* OH-terminated amorphous HfO2 (6.7 OH nm⁻²), reaction [C7H8N]* + HfCl4 → Cl* + [C7H8N]HfCl3 at a full inhibitor layer of p-toluidine (bound by toluidine + OH* → C7H8N* + H2O; 4.2 per nm²), 1.19 nm² surface unit cell: HSE06-D3(BJ)//r²SCAN+rVV10 (remark: not checked against measurements; one patch of a glass that a learned potential made) ΔE_rxn (separated reactants → adsorbed products) -0.34 eV, energy of the separated products relative to the separated reactants 0.53 eV